Simulation summary

Formula & Space group & Functional & Result \\
\hline
Nb$_{6}$PtRh & Pm$\bar{3}$ & DFT-r2SCAN & mean Bader basin volume (Nb) 15.4 Å³; mean Bader basin volume (Rh) 21.4 Å³; mean Bader basin volume (Pt) 23.3 Å³ \\
AlCa$_{6}$N$_{5}$ & P6$_{3}$/mcm & DFT-r2SCAN & mean Bader basin volume (Ca) 13.8 Å³; mean Bader basin volume (Al) 6.4 Å³; mean Bader basin volume (N) 23.6 Å³ \\
Ba$_{6}$Br$_{2}$I$_{3}$Sb & C2/m & r2SCAN+rVV10 & mean Bader basin volume (Ba) 31.6 Å³; mean Bader basin volume (Sb) 57.3 Å³; mean Bader basin volume (I) 51.3 Å³; mean Bader basin volume (Br) 39.7 Å³ \\
BaH$_{8}$La$_{2}$ & Immm & DFT-r2SCAN & mean Bader basin volume (Ba) 24.7 Å³; mean Bader basin volume (La) 20.7 Å³; mean Bader basin volume (H) 9.7 Å³ \\